Simulation summary

Crystal  Space group  Case  Method  Result
hexagonal indium(III) nitride  -  (10-10) face, 12.2 Å slab  DFT-LDA  surface energy 1.53 J/m^2
SnSi2Ge3  P3m1  neutral antisite germanium on the tin sublattice, 24 atoms/cell  r2SCAN meta-GGA  D(E) averaged from about 0.4 eV below to about 0.4 eV above E_F 0.042 states/eV per atom